DFT results

In3B5Sb8 (P3m1, trigonal) by LDA => D(E) averaged from about 0.4 eV below to about 0.4 eV above E_F 0.376 states/eV per atom
Zr2NbN3 (P-3m1) by AM05 (remark: doubtful: it includes the strain energy of another functional's geometry) => enthalpy of formation -1.6 eV/atom